Simulation summary

- Hf2GaPb3 in P-4m2, at 3 GPa: r²SCAN (remark: without LO-TO splitting) highest optical phonon frequency at Γ 158 1/cm
- C1 Si5 in P3m1: PET-OMAD-S (machine-learned potential) (remark: without LO-TO splitting) highest optical phonon frequency at Γ 727 1/cm
- CdIn2SiO6 in R3, +0.75% biaxial strain in the (0001) plane: GGA-PBEsol (remark: without LO-TO splitting) highest optical phonon frequency at Γ 670 1/cm
- Mg2C3 in C2/m: r²SCAN (remark: without LO-TO splitting) highest optical phonon frequency at Γ 1731 1/cm
- La1 O2 Te1 Y1 in I4mm: GGA-PBEsol (remark: without LO-TO splitting) highest optical phonon frequency at Γ 466 1/cm
- Al3 Pd2 Sr1 in P6/mmm: HISS (remark: without LO-TO splitting) highest optical phonon frequency at Γ 366 1/cm
- O8 Sr3 Ta1 V1 in R3m: GGA-PBEsol (remark: without LO-TO splitting) highest optical phonon frequency at Γ 915 1/cm
- Ag2 Cd1 S4 Zr1 in I-42m, -1.5% (100) biaxial strain, out-of-plane dimension fixed: r²SCAN (remark: without LO-TO splitting) highest optical phonon frequency at Γ 370 1/cm